Computed values

monoclinic MnFe5 (#10), -0.5% biaxial strain in the (010) plane by MEAM (force field) → elastic strain energy 0.631 meV atom⁻¹, average in-plane stress (tensile positive) -1.719 GPa
monoclinic ordered Mg0.375Zn0.625O (#6), +2% uniaxial strain along [001], other dimensions held by rigid-ion Morse (force field) → elastic strain energy 2.757 meV atom⁻¹, tension-positive uniaxial stress 3.687 GPa
orthorhombic HfSnO4 (#65), +3% uniaxial strain along [100], other dimensions held by rev-vdW-DF2 → elastic strain energy 11.87 meV atom⁻¹, tension-positive uniaxial stress 9.649 GPa
orthorhombic PtNiSi2 (#26), +1% uniaxial strain along [010] by MACE-MPA-0 (machine-learned potential) → elastic strain energy 0.596 meV atom⁻¹, tension-positive uniaxial stress 1.390 GPa
R8 Si (R-3), +1% biaxial strain in the (0001) plane, other dimensions held by spline MEAM (force field) (remark: doubtful: this method may have relaxed the cell to another structure than the given one) → elastic strain energy 2.641 meV atom⁻¹, average in-plane stress (tensile positive) 2.134 GPa
rhombohedral MoTeSe (#160), +3% biaxial strain in the (0001) plane by MACE-MPA-0+D3(BJ) (machine-learned potential) → elastic strain energy 17.47 meV atom⁻¹, average in-plane stress (tensile positive) 4.195 GPa
orthorhombic Ba2Sr2MoRuO8 (#38), -1% biaxial strain in the (001) plane by SevenNet-l3i5 (machine-learned potential) → elastic strain energy 2.223 meV atom⁻¹, average in-plane stress (tensile positive) -2.383 GPa
monoclinic PtPdNi2Si4 (#6), -3.6% biaxial strain in the (010) plane, other dimensions held by PET-OMat-S (machine-learned potential) → elastic strain energy 41.82 meV atom⁻¹, average in-plane stress (tensile positive) -14.79 GPa
tetragonal Ba2PbSnO6 (#123), -3% biaxial strain in the (001) plane by DFT (PBE) → elastic strain energy 24.27 meV atom⁻¹, average in-plane stress (tensile positive) -8.671 GPa
MnBi (P63/mmc), -2.25% biaxial strain in the (11-20) plane by PET-OMat-S (machine-learned potential) → elastic strain energy 7.483 meV atom⁻¹, average in-plane stress (tensile positive) -2.370 GPa
Ga8P7As (F-43m), +0.75% biaxial strain in the (111) plane by PET-OMat-S (machine-learned potential) → elastic strain energy 1.256 meV atom⁻¹, average in-plane stress (tensile positive) 1.253 GPa
BaSrTi2O6 (Amm2), +1.2% biaxial strain in the (001) plane by DFT (PBEsol) → elastic strain energy 3.883 meV atom⁻¹, average in-plane stress (tensile positive) 4.145 GPa
Hf6CN3 (Pm), -1.5% biaxial strain in the (100) plane by r2SCAN meta-GGA (remark: doubtful) → elastic strain energy 10.72 meV atom⁻¹
monoclinic Ti3NbO8 (#10), +1.5% biaxial strain in the (100) plane by SevenNet-l3i5 (machine-learned potential) → elastic strain energy 3.893 meV atom⁻¹, average in-plane stress (tensile positive) 3.747 GPa
rhombohedral BiSbTe3 (#160), +1.5% uniaxial strain along [11-20] by PBE+D3(BJ) → elastic strain energy 1.117 meV atom⁻¹, tension-positive uniaxial stress 0.732 GPa
rhombohedral InGa3Al2N6 (#146), -1.5% biaxial strain in the (0001) plane by PET-OMAD-S (machine-learned potential) → elastic strain energy 6.654 meV atom⁻¹, average in-plane stress (tensile positive) -6.179 GPa